- PdCo3Fe4 [#65], on the lattice of Fe4Co3Ni: DFT (LDA) density of electronic states g(E) within roughly 0.2 eV on either side of the Fermi level 1.050 states/eV per atom, spin polarization ratio near the Fermi energy -72.10 %, maximum local spin moment 2.705 μ_B
- B2 TiCu [Pm-3m]: r²SCAN+rVV10 density of electronic states g(E) within roughly 0.2 eV on either side of the Fermi level 0.545 states/eV per atom, ⟨vF⟩ 4.003 10⁵ m/s, spin polarization ratio near the Fermi energy -12.12 %, maximum local spin moment 0.658 μ_B
- InBP2 [#160], on the lattice of GaBP2: PBE+D3(BJ) density of electronic states g(E) within roughly 0.2 eV on either side of the Fermi level 0.099 states/eV per atom
- SrTl [Pm-3m], on the lattice of SrCd: PW91 density of electronic states g(E) within roughly 0.2 eV on either side of the Fermi level 0.591 states/eV per atom, ⟨vF⟩ 7.599 10⁵ m/s
- Al3Cu [#221]: DFT-PBE density of electronic states g(E) within roughly 0.2 eV on either side of the Fermi level 0.354 states/eV per atom, ⟨vF⟩ 12.86 10⁵ m/s, orientationally averaged unscreened plasma frequency 10.51 eV, orientation-averaged ρλ product 6.138 10⁻¹⁶ Ω m²
- GdSeS [#129], +2.25% shear strain between [100] and [001]: DFT-PBE (remark: doubtful) density of electronic states g(E) within roughly 0.2 eV on either side of the Fermi level 0.350 states/eV per atom, spin polarization ratio near the Fermi energy -50.59 %
- body-centered cubic Ag: DFT-PBEsol (remark: doubtful) density of electronic states g(E) within roughly 0.2 eV on either side of the Fermi level 0.278 states/eV per atom
- GaH2F [#123]: DFT-PBEsol density of electronic states g(E) within roughly 0.2 eV on either side of the Fermi level 0.064 states/eV per atom
- Pd2Ni2GeSi3 [#6], on the lattice of Pt2Pd2GeSi3: DFT-PBE density of electronic states g(E) within roughly 0.2 eV on either side of the Fermi level 0.352 states/eV per atom
- CdNiPt2 [#12]: DFT-PBE density of electronic states g(E) within roughly 0.2 eV on either side of the Fermi level 0.969 states/eV per atom, ⟨vF⟩ 3.352 10⁵ m/s
- BiAuTe2 [#156]: PBE+D3(BJ) density of electronic states g(E) within roughly 0.2 eV on either side of the Fermi level 0.292 states/eV per atom, ⟨vF⟩ 3.350 10⁵ m/s
- Nb2S3Se [#156]: DFT (LDA) density of electronic states g(E) within roughly 0.2 eV on either side of the Fermi level 0.884 states/eV per atom
- Bi2GaAu [#123]: r²SCAN+SOC density of electronic states g(E) within roughly 0.2 eV on either side of the Fermi level 0.514 states/eV per atom, ⟨vF⟩ 7.305 10⁵ m/s
- VHfSi2 [#166], on the lattice of HfTaSi2: DFT-r2SCAN density of electronic states g(E) within roughly 0.2 eV on either side of the Fermi level 0.702 states/eV per atom, ⟨vF⟩ 3.081 10⁵ m/s
- Ru2Ta2CN3 [#12]: DFT-PBE density of electronic states g(E) within roughly 0.2 eV on either side of the Fermi level 0.442 states/eV per atom
- Cd3SrO4 [#221]: LDA+U (remark: doubtful) density of electronic states g(E) within roughly 0.2 eV on either side of the Fermi level 0.034 states/eV per atom
- WReO6, sheet, -0.5% biaxial strain in its plane: DFT-PBEsol density of electronic states g(E) within roughly 0.2 eV on either side of the Fermi level 0.233 states/eV per atom, strain energy 1.071 meV atom⁻¹, mean in-plane 2D stress (positive = tensile) -1.739 N/m
- Al4Ag [#187], +2% biaxial strain in the (11-20) plane, other dimensions held: r²SCAN+D4 density of electronic states g(E) within roughly 0.2 eV on either side of the Fermi level 0.354 states/eV per atom
- Heusler AlCu2Zr [#225]: SCAN density of electronic states g(E) within roughly 0.2 eV on either side of the Fermi level 0.290 states/eV per atom, ⟨vF⟩ 7.764 10⁵ m/s
- CuFeO4, 2D sheet: DFT-PBE density of electronic states g(E) within roughly 0.2 eV on either side of the Fermi level 0.305 states/eV per atom, spin polarization ratio near the Fermi energy 1.93 %, maximum local spin moment 2.184 μ_B
- ZrSi2 [#70], on the lattice of TiSi2: DFT-PBE density of electronic states g(E) within roughly 0.2 eV on either side of the Fermi level 0.307 states/eV per atom
- AgPtMnGe [#216]: PW91 density of electronic states g(E) within roughly 0.2 eV on either side of the Fermi level 0.361 states/eV per atom, ⟨vF⟩ 5.726 10⁵ m/s, spin polarization ratio near the Fermi energy -2.10 %, maximum local spin moment 3.810 μ_B
- alpha-ZrSi [#62]: DFT-PBE density of electronic states g(E) within roughly 0.2 eV on either side of the Fermi level 0.262 states/eV per atom
- CoRhRuTa [#47], at 7.5 GPa: vdW-DF-cx density of electronic states g(E) within roughly 0.2 eV on either side of the Fermi level 0.890 states/eV per atom, ⟨vF⟩ 3.945 10⁵ m/s